DFT results

crystal; symmetry; case; theory; remark; result
V0.25Pd0.75F3; C2/c; random alloy; r²SCAN+U; -; "average magnitude of the local Pd spin moment (atomic spheres) 0.81 μ_B; average magnitude of the local V spin moment (atomic spheres) 0.95 μ_B; average magnitude of the local F spin moment (atomic spheres) 0.06 μ_B"
m-HfO2; -; F in an interstitial position next to a substitutional Lu impurity at the Hf site; hybrid DFT (HSE06); "Lu_Hf–F_i(0) can rearrange into a lower defect; the host may rearrange around Lu_Hf–F_i(0); Lu_Hf–F_i can rearrange into a lower defect; the host may rearrange around F_i(0); F_i can rearrange into a lower defect"; complex binding energy (positive if bound) for neutral defects 0.84 eV
GaAg2BSe4; I-4; substitutional Si impurity at the B site, at the chemical potential limit most favorable to the defect; r²SCAN with HSE06 band edges; further charges may be stable; energy of defect formation with the Fermi level at the gap centre 1.01 eV
ZnVAlO4; I4_1/amd; random-alloy phase; r²SCAN+U; -; average magnitude of the local V spin moment (atomic spheres) 1.51 μ_B